crystal, space group, system, method, remark, result
cadmium tin selenide Cd4SnSe5, "I4/mmm, no. 139", "(001) facet, 14.2 Å thick layer", HISS, doubtful: this k-mesh is coarse for a metal, workfunction 4.33 eV
(100)-oriented InAlAsSb surface, "Pmn2_1, no. 31", 15.1 Å thick layer, GGA-PBEsol, -, surface energy 0.52 J m⁻²
SnGe2Si13, "Cm, no. 8", -, HSE, -, calculated max. energy gap near E_F 0.691 eV; calculated highest occupied to lowest unoccupied eigenvalue gap 0.691 eV
MoSi3C4, "Pmm2, no. 25", "neutral vacant Mo site, pure-element reservoirs, 32-atom supercell", PET-OMAD-S (machine-learned potential), -, energy of formation 1.94 eV